First-principles data

crystal & symmetry & case & theory & remark & hole effective mass m$_h$* harmonically averaged over directions [mₑ] \\
\hline
Zr$_3$Si$_3$N$_8$ & R3 & - & GGA-PBEsol & - & 1.495 \\
LiScSe$_2$ & Pna2$_1$ & cell parameters taken from LiInSe$_2$ & GGA-PBEsol & doubtful & 2.172 \\
BaSrHf2O6 & Pmm2 & - & GGA-PBEsol & doubtful & 1.159 \\
TlAu$_3$S$_2$ & C2/m & - & r²SCAN & - & 0.747 \\